Mg on Hf's site next to Nb on Hf's site in monoclinic HfO2 (space group P21/c) (charge 0, spin 1/2, about C1 symmetry, nucleus: Hf with 7 O at 2.03 to 2.23 Å, 2.17 Å from the atom with the most spin) was studied in HSE (remark: this charge is never the stable one; the isotropic part lacks core polarization), where its ¹⁷⁷Hf isotropic hyperfine parameter a_iso equals -19.0 MHz and its ¹⁷⁷Hf dipolar HFC A_dip (A∥ = A_iso + 2A_dip) equals -0.84 MHz.

The Hf_Al–Zn_Al center in alpha-alumina (charge -1, spin 1/2, about C1 symmetry, nucleus: Hf with 6 O at 1.96 to 2.20 Å, part of the defect and with the most spin) was studied in r²SCAN on HSE06 geometries (remark: hardly checked against measurements for such a metal; the orbital term is left out, and may be large; the isotropic part lacks core polarization), where its ¹⁷⁷Hf isotropic hyperfine parameter a_iso equals -77.6 MHz and its ¹⁷⁷Hf dipolar HFC A_dip (A∥ = A_iso + 2A_dip) equals -16.7 MHz.

Within PBEsol on HSE06 geometries, Co on Hf's site in HfZrO4 (space group Pc) (polar orthorhombic phase, Hf and Zr in alternate (001) planes, charge 0, spin 5/2, about C1 symmetry, nucleus: Hf with 7 O at 2.01 to 2.35 Å, 3.97 Å from the atom with the most spin) (remark: hardly checked against measurements for such a metal; a lower, rearranged state exists; the isotropic part lacks core polarization) is found to have a ¹⁷⁷Hf isotropic hyperfine parameter a_iso of -1.11 MHz and a ¹⁷⁷Hf dipolar HFC A_dip (A∥ = A_iso + 2A_dip) of -0.14 MHz.

The Hf_Y–Zr_Y center in cubic yttrium oxide (charge +1, spin 1/2, on the Y site with 6 O at a mean 2.28 Å and the Y site with 6 O at a mean 2.28 Å, about C1 symmetry, nucleus: Hf with 6 O at 2.09 to 2.13 Å, part of the defect, 4.04 Å from the atom with the most spin) was studied in HSE (remark: hardly checked against measurements for such a metal; the isotropic part lacks core polarization), where its ¹⁷⁷Hf isotropic hyperfine parameter a_iso equals 17.1 MHz and its ¹⁷⁷Hf dipolar HFC A_dip (A∥ = A_iso + 2A_dip) equals 0.28 MHz.

Within r²SCAN on HSE06 geometries, the B_Si–Y_Hf center in hafnium silicate (HfSiO4) (space group I41/amd) (charge -1, spin 1/2, about Cs symmetry, nucleus: Hf with 8 O at 2.06 to 2.45 Å, 2.2 Å from the atom with the most spin) (remark: the isotropic part lacks core polarization) is found to have a ¹⁷⁷Hf isotropic hyperfine parameter a_iso of -30.1 MHz and a ¹⁷⁷Hf dipolar HFC A_dip (A∥ = A_iso + 2A_dip) of 2.80 MHz.

The Hf_Al–Mg_Al center in wurtzite aluminum nitride (space group P63mc) (charge +1, spin 1/2, about Cs symmetry, nucleus: Hf with 5 N at 2.01 to 2.92 Å, part of the defect, 5.03 Å from the atom with the most spin) was studied in r²SCAN on HSE06 geometries (remark: the isotropic part lacks core polarization), where its ¹⁷⁷Hf isotropic hyperfine parameter a_iso equals 4.89 MHz and its ¹⁷⁷Hf dipolar HFC A_dip (A∥ = A_iso + 2A_dip) equals 0.61 MHz.